* Hf3 S5 Se6 Te1 Ti3 in No. 157, pair arrangement: intermediate: HSE06+D3(BJ) theoretical widest gap near the Fermi level 0.434 eV, theoretical gap between filled and empty levels 0.434 eV